Computed values

amorphous As16Te84 by r2SCAN with HSE06's shift (remark: a learned potential made the glass) -> n at 1550 nm 4.672